First-principles data

* AlMe2(OiPr) adsorbed on bare Mo(110), coverage 0.89 per nm², intact: rev-vdW-DF2 (remark: at best metastable, as a reacted form is lower in r2SCAN+rVV10) minimum Al-Mo distance between adsorbate Al and surface Mo 2.67 Å